Calculated properties

When As-site Pb in monoclinic As₂Se₃ (4e Wyckoff site, 3 Se neighbours, mean distance 2.43 Å) is calculated with DD-RSH-CAM (remark: spin-orbit coupling matters here, and is left out; this method missed its lab check), the trap level Et − Ev (+/−) is 0.62 eV and the trap depth Ec − Et (+/−) is 1.54 eV.

We ran HSE06 on Ce on Ge's site in α-quartz GeO2 (space group P3121) (remark: less sure for a partly filled d or f shell; a charge may not be stable; the host's gap may be too narrow; not checked against measurements) and found that its trap level Et − Ev (+/0) is 1.00 eV and its trap depth Ec − Et (+/0) is 4.59 eV.

We ran HSE06 on Sn-site Rh in α-SnO (space group No. 129) (remark: an unsure finite-size correction; less sure for a partly filled d or f shell; this method missed its lab check) and found that its trap level Et − Ev (0/−) is 0.08 eV and its trap depth Ec − Et (0/−) is 0.25 eV.

We ran DD-r2SCAN on N on S's site in zinc-blende ZnS (space group F-43m) (net spin 0 μB at charge +1 and 1 μB at charge 0) (remark: it has rearranged away from the named sites) and found that its trap level Et − Ev (+/0) is 0.10 eV and its trap depth Ec − Et (+/0) is 3.84 eV.